Computed values

| formula | case | method | remark | C_Q(¹¹⁵In) [MHz] |
|---|---|---|---|---|
| In-Ga-O in the amorphous phase (In:Ga at. ratio 2:1) | In atom (bonded to 5 O; to 6 O without the defect; 3.96 Å from the defect) at an O vacancy holding one H (charge -1; as H on metal; the missing O was bonded to 2 In and 1 Ga; nearest metals In at 1.6 Å, Ga at 1.8 Å, In at 2.2 Å, In at 3.5 Å and In at 3.5 Å) | HSE06 on r2SCAN geometries | such values missed their lab check, which had only other elements; a learned potential made the glass; it may ionize in a larger cell; metals trap two of the electrons, and in HSE06 such forms are almost never as stable as charge +1 | 289 |
| In-Ga-O in the amorphous phase (In:Ga at. ratio 1:1) | In atom (bonded to 5 O; 3.27 Å from the defect) at interstitial H (charge -1; as H on metal; nearest metals Ga at 1.7 Å, Ga at 2.0 Å, In at 3.1 Å, In at 3.1 Å and In at 3.3 Å) | LAK on r2SCAN geometries | such values missed their lab check, which had only other elements; a learned potential made the glass; usually not the lowest form at this charge | 127 |
| glassy In2O3 | In atom (bonded to 6 O; 2.37 Å from the defect) at an O vacancy holding one H (charge +1; as H on metal; the missing O was bonded to 4 In; nearest metals In at 2.3 Å, In at 2.4 Å, In at 2.5 Å, In at 2.5 Å and In at 3.0 Å) | HSE06 on r2SCAN geometries | such values missed their lab check, which had only other elements; a learned potential made the glass; the sign means little, as η is near 1 | 102 |
| amorphous phase of In-Ga-Zn-O with 3:1:1 cation stoichiometry | In atom (bonded to 6 O at 2.08 to 2.44 Å), defect-free, quenched sample 8 | r2SCAN with semicore states | such values missed their lab check, which had only other elements; a learned potential made the glass | -158 |
| In-Ga-O in the amorphous phase (In:Ga at. ratio 3:1) | In atom (bonded to 5 O at 2.09 to 2.23 Å), defect-free, quenched sample 5 | r2SCAN with semicore states | such values missed their lab check, which had only other elements; a learned potential made the glass | 136 |
| amorphous phase of In-Ga-Zn-O with 2:1:2 cation stoichiometry | In atom (bonded to 4 O; 3.59 Å from the defect) at interstitial H (charge -1; as H on metal; nearest metals In at 1.8 Å, Zn at 1.9 Å, Ga at 2.7 Å, Zn at 2.8 Å and In at 3.6 Å) | HSE06 on r2SCAN geometries | such values missed their lab check, which had only other elements; a learned potential made the glass; usually not the lowest form at this charge; includes a lasting rearrangement of the glass | -322 |
| In-Zn-O in the amorphous phase (In:Zn at. ratio 5:1) | In atom (bonded to 6 O at 2.04 to 2.44 Å), defect-free, quenched sample 7 | r2SCAN with semicore states | such values missed their lab check, which had only other elements; a learned potential made the glass | -392 |
| In-Zn-O in the amorphous phase (In:Zn at. ratio 2:1) | In atom (bonded to 5 O at 2.04 to 2.32 Å), defect-free, quenched sample 7 | LAK on r2SCAN geometries | such values missed their lab check, which had only other elements; a learned potential made the glass | 265 |